First-principles data

r2SCAN-D4//ωB97X-D3(BJ) gives the gas-phase dissociative electron attachment e⁻ + Hmmp → (CH3)2COH + CH2OMe⁻ (rearranged) (parent molecule: 1-methoxy-2-methyl-2-propanol) (remark: not checked against measurements) a thermochemical threshold at 0 K of 1.42 eV. r2SCAN+rVV10 gives a free-standing (111) film of 8 cation layers cut from polar orthorhombic (Pca21) Hf0.5Zr0.5O2 (polar axis c, Hf and Zr in alternate planes, with 4 H2O taken up on each face and 1 × (H⁺ taken off on the positive face and H⁺ added on the negative face) per 45 Å² cell) (remark: not checked against measurements) a cation layer 7–8 spacing change vs. bulk (layer 1 at the positive polar face) of -0.3 %. DFT-r2SCAN gives wurtzite AlN with Zn on 16.7% of the cation sites and Hf on 16.7% of the cation sites ((0001) film at -1% biaxial strain, one quasi-random Al32Zn8Hf8N48 cell, single domain) (remark: the same calculation in r2SCAN+rVV10 missed its lab check) a d33,f (clamped film, out-of-plane) of 6.15 pm/V. r2SCAN+rVV10 gives substitutional silicon at the Hf site in the 180° polarization domain wall lying on (010) in Pca2_1 HfO$_2$ (with the tetragonal pattern kept and the polar layers in register, charge 0, defect at (0, 0, 0) of the non-polar parent's cell, one defect per 53 Å² of wall) a shortest Si bond length at the most stable site at the domain wall of 1.67 Å, a Si Bader charge at the energetically favored wall site of 3.30 e, a shortest silicon bond in the energetically preferred domain of 1.75 Å and a q$_{Bader}$(Si) in the preferred domain of 3.29 e. DFT (LDA) predicts that monoclinic (P21/c) ZrO2 (clamped to the polar phase's (111) plane at 0% biaxial strain, in its own lowest orientation) (remark: not checked against measurements; the monoclinic phase is strongly distorted) has a short lattice constant of the pseudocubic cell of 5.045 Å, a middle pseudocubic lattice parameter of 5.148 Å and a pseudocubic long-axis length of 5.338 Å. HSE06 ΔSCF on r2SCAN+rVV10 geometries gives an O atom (in C2H6InO3; bonded to C, O and In) of the adsorbed product of the step O-InMe2* + O3 → O-InMe(OOOMe)* (earlier: InMe3 binds at O-H and loses Me as CH4) on α-cristobalite SiO2(101) with 4.9 single silanols per nm² (coverage 0.61 per nm²) (remark: not checked against measurements; the product may have lower forms) an O 1s core-level shift with respect to O bound to another O in gaseous O$_3$ of -2.17 eV. transition-state theory on rev-vdW-DF2//r2SCAN+rVV10 gives the reaction MoOCl4 → MoOCl3* + Cl* at a full inhibitor layer of butylphosphonic acid (bound by BuPO3H2 → PC4H10O3* + ½ H2; 5.4 per nm²) on clean (110) facet of W (1.48 nm² cell, gas at 10 Pa) (remark: not checked against measurements; each molecule is taken to wait as the bound ion; from a constrained structure, not a true saddle; includes a rearrangement of the surface; the inhibitors move aside, over an unknown barrier; the top may be a constrained point on the way into the layer; with estimated vibrations) a log10(k_−1/s⁻¹) for the reverse step at 400 °C of 9.0. DFT-PBEsol gives Cl in place of Ir at the IrAl(110) / TaN(0001) (WC-type, Ta-terminated) coincidence interface (one solute atom per 1.14 nm², matched at 9:16 surface cells, rotated by 5.9°, TaN strained by -0.4% and -4.2%) (remark: not checked against measurements; an idealized interface, with no sites tried inside the TaN) a min E$_{seg}$ vs. substitutional solute in bulk IrAl (E$_{seg}$ < 0: segregation favored) of -1.82 eV. PBE0-D3(BJ)//ωB97X-D3(BJ) predicts that the electron-attachment-induced fragmentation of vapor-phase SiH$_3$Cl into SiH$_3$⁻ and neutral Cl (remark: not checked against measurements) has a thermochemical threshold at 0 K of 3.23 eV. r2SCAN+rVV10 predicts that Si on Sn's site in free-standing monolayer 1T-SnSe2 (remark: the carrier is lower when delocalised; one charge is never the lowest in HSE06 (negative U); such values missed their lab check) has an ε(+/2+) − E$_v$ of 0.02 eV, an E$_c$ − ε(+/2+) of 1.09 eV, an ε(+2/+1) vs. vacuum of -6.32 eV, an ε(0/+) − E$_v$ of -0.42 eV, a donor ionization energy (0/+) of 1.53 eV and an ε(+1/0) vs. vacuum of -6.76 eV. DFT-PBEsol gives the band of the antisymmetric Hf-O stretch of OH bonded to two Hf (mixed with the skeletal bend at Hf bonded to N and six O; 4 modes per cell) on aminated monoclinic HfO2(001), with 3.8 bridging NH2 and 3.8 bridging OH per nm² (1.1 nm² cell) (remark: such values missed their lab check in r2SCAN+rVV10; less sure, as it couples to atoms that were held) an intensity-weighted mean harmonic frequency of 506 cm-1. RPBE//rev-vdW-DF2 gives the reaction CH3CHCHC* → CH3CCHC* + H* on Co/Si-terminated CoSi(100) a forward barrier E$_a$,fwd, referenced to the adsorbed reactant of 0.85 eV.